BaGa$_3$Ge in I4mm
functional: DFT (r2SCAN)
density ρ: 6.146 g cm⁻³
average nearest-neighbor distance: 2.790 Å
unit-cell edge length a: 4.697 Å
cell length c: 10.27 Å
average distance from Ge to its 5 nearest neighbors: 2.672 Å

Rb$_2$ZrBr$_6$ in Fm-3m
functional: hybrid DFT (HSE06)
density ρ: 3.792 g cm⁻³
average nearest-neighbor distance: 2.900 Å
unit-cell edge length a: 10.91 Å
mean nearest-neighbour (NN) separation for bromine: 2.626 Å

Hg3ZnSeSTe2 in P3m1, 1 + 1 superlattice
functional: DFT (r2SCAN)
density ρ: 7.169 g cm⁻³
average nearest-neighbor distance: 2.600 Å
unit-cell edge length a: 4.379 Å
cell length c: 14.41 Å
average distance from S to its 4 nearest neighbors: 2.622 Å
average distance from Se to its 4 nearest neighbors: 2.637 Å

ordered Mg$_{2.5}$Cd$_{2.5}$Y in Pmma, 2/2 superlattice
functional: DFT (r2SCAN)
density ρ: 5.131 g cm⁻³
average nearest-neighbor distance: 3.033 Å
unit-cell edge length a: 12.98 Å
unit-cell parameter b: 4.738 Å
cell length c: 9.063 Å
average distance from Mg to its 12 nearest neighbors: 3.215 Å

HfZrNi$_2$Au$_2$Al$_2$ in P3m1, 3/3 superlattice
functional: DFT (r2SCAN)
density ρ: 10.61 g cm⁻³
average nearest-neighbor distance: 2.550 Å
unit-cell edge length a: 4.247 Å
cell length c: 25.09 Å
mean nearest-neighbour (NN) separation for zirconium: 2.542 Å
mean nearest-neighbour (NN) separation for hafnium: 2.511 Å

Sc$_2$Cu$_4$Al$_3$Ga$_3$ in P6/mmm, 2/2 superlattice
functional: DFT (r2SCAN)
density ρ: 5.679 g cm⁻³
average nearest-neighbor distance: 2.576 Å
unit-cell edge length a: 5.177 Å
cell length c: 15.98 Å
average distance from Al to its 8 nearest neighbors: 2.541 Å
average distance from Ga to its 8 nearest neighbors: 2.543 Å

Zn$_2$In$_2$As$_2$SeS in Pm, 2/2 superlattice
functional: hybrid DFT (HSE06)
density ρ: 5.105 g cm⁻³
average nearest-neighbor distance: 2.492 Å
unit-cell edge length a: 8.272 Å
unit-cell parameter b: 4.165 Å
cell length c: 11.73 Å
lattice angle β of the conventional cell: 90.58 degrees

ordered Cr$_2$As$_{0.5}$P$_{0.5}$ in P4/nmm, 2/2 superlattice
functional: DFT-PBEsol
remark: not the ground state
density ρ: 6.266 g cm⁻³
average nearest-neighbor distance: 2.367 Å
unit-cell edge length a: 3.879 Å
cell length c: 11.06 Å
average distance from P to its 8 nearest neighbors: 2.342 Å
average distance from As to its 8 nearest neighbors: 2.422 Å